Simulation summary

KUPuBr₆ (potassium uranium plutonium bromide) (space group P3̄1c, no. 163); r2SCAN+U; magnetic moment on the uranium atom: 2.82 μ_B; magnetic moment on the plutonium atom: 5.54 μ_B
RbSb₂F₇ (space group P2₁/c, no. 14); r2SCAN+rVV10; shortest Sb–F distance: 1.95 Å; shortest Rb–F distance: 2.80 Å
K8PbTe6 (space group I-42m); r2SCAN+rVV10; ħω_p: 2.20 eV; root mean square (RMS) electron velocity on the Fermi surface: 4.70 ×10⁵ m/s; ρ0λ product: 93.6 ×10⁻¹⁶ Ω m²; ωp,min: 0.62 eV; ħω_p (max): 3.71 eV; ρλ along the most favorable axis: 48.5 ×10⁻¹⁶ Ω m²
Zr5Ni2Pt (space group I4/mcm); r2SCAN; ħω_p: 2.04 eV; root mean square (RMS) electron velocity on the Fermi surface: 1.67 ×10⁵ m/s; ρ0λ product: 21.5 ×10⁻¹⁶ Ω m²; ωp,min: 1.53 eV; ħω_p (max): 2.25 eV; ρλ along the most favorable axis: 18.1 ×10⁻¹⁶ Ω m²
Ac-U-Ru compound AcURu₂ (space group R3̄m, no. 166); r2SCAN; average volume of actinium atoms by Bader partitioning: 28.4 Å3; average volume of uranium atoms by Bader partitioning: 22.5 Å3; average volume of ruthenium atoms by Bader partitioning: 23.5 Å3
C₁₀H₁₄Cl₂N₂O₂Pd (space group P1̄, no. 2); r2SCAN+rVV10; principal EFG component Vzz at the N site: 11.2 ×10²¹ V/m²; ηQ(N): 0.13; magnitude of the N quadrupole coupling constant: 5.52 MHz; position of the highest-frequency peak in the nitrogen NQR spectrum: 4.32 MHz; principal EFG component Vzz at the O site: 18.2 ×10²¹ V/m²; ηQ(O): 0.37
C₁₅H₈Br₂N₂ (space group P1̄, no. 2); r2SCAN+rVV10; shortest C–H distance: 1.08 Å; shortest C–N distance: 1.16 Å; C–C nearest-neighbor distance: 1.38 Å; shortest C–Br distance: 1.89 Å
MgAu5Zn4 (space group P4/mmm); r2SCAN; average volume per atom: 16.0 Å3/atom